Formula; Space group; Case; Theory; Distance between V and its closest neighboring atom in the bulk [angstrom]; Lowdin charge of V, bulk [e]; m_Hirshfeld(V) in the bulk [μB]
elemental silver; #225; substitutional V (Ag site) at the 1/2⟨110⟩ dislocation of edge character, b = 1/2⟨110⟩, line direction ⟨112⟩, slip plane (111), defect spacing of 9.9 Å along the line; PBEsol; 2.85; 0.15; 2.50